Computed values

* Pd$_5$Al$_3$ (Pbam), r2SCAN-optimized geometry with lattice parameters c < a < b: PBEsol specific Sharvin conductance, (111) plane 0.435 ×10¹⁵ S/m²